Calculated properties

MgGa2S4 (I-4) | r2SCAN+rVV10 | electron effective mass 0.31 m₀